DFT results

r2SCAN gives HfCdAs2 (space group P-4m2) a formation energy of -0.44 eV per atom.
r2SCAN+rVV10 predicts that NaLi2AlF6 (space group Pc) has a formation energy of -3.49 eV per atom.
r2SCAN+rVV10 gives Tl2Sn2Te3 (space group I213) a formation energy of -0.26 eV per atom.
r2SCAN gives LaCuSeS (space group P1) a formation energy of -1.62 eV per atom.
r2SCAN predicts that PtSiS (space group P21) has a formation energy of -0.80 eV per atom.
HSE06 predicts that SrC2O5 (space group C2) has a formation energy of -1.88 eV per atom.
HSE06 predicts that LiCrS (space group F-43m) has a formation energy of -0.87 eV per atom.
r2SCAN predicts that SrRh6Bi4 (space group P-6m2) has a formation energy of -0.23 eV per atom.
r2SCAN predicts that AgScS2 (space group R-3m) has a formation energy of -1.41 eV per atom.
r2SCAN gives CsRbMg2F6 (space group Fm-3m) a formation energy of -3.51 eV per atom.
r2SCAN gives InVWO7 (space group R3) a formation energy of -2.25 eV per atom.
PBE predicts that K2LiVO4 (space group C2/m) has a formation energy of -2.27 eV per atom.
r2SCAN predicts that Co5H (space group C2221) has a formation energy of 0.05 eV per atom.
PBE gives AgNiF3 (space group Pnma) a formation energy of -1.40 eV per atom.
Experiment gives POBr3 (Pnma) a formation enthalpy of -458.6 kJ/mol (298.15 K). HSE06+D3 predicts that POBr3 (space group Pnma) has a formation energy of -0.81 eV per atom.
r2SCAN+rVV10 predicts that Ni3Bi2Se2 (space group R-3m) has a formation energy of -0.17 eV per atom.
Experimentally, BaH2 (Pnma) has a formation enthalpy of -40.8 kcal/mol (298 K). r2SCAN+rVV10 predicts that BaH2 (space group Pnma) has a formation energy of -0.66 eV per atom.
r2SCAN+U predicts that CsKVF7 (space group Cmme) has a formation energy of -2.95 eV per atom.
PBE gives LaZnSi (space group P63/mmc) a formation energy of -0.65 eV per atom.
r2SCAN predicts that CdSeS (space group P213) has a formation energy of -0.47 eV per atom.
r2SCAN gives BaZn2Sb2 (space group P-3m1) (ISPIN = 1) a formation energy of -0.63 eV per atom.
r2SCAN+rVV10 gives Y2Th6C (space group I4/mmm) a formation energy of -0.02 eV per atom.
r2SCAN+U gives Al8V5O20(PO4)3 (space group P1) a formation energy of -2.82 eV per atom.
PBE gives Sn2TeS6 (space group C2/m) (no spin) a formation energy of -0.22 eV per atom.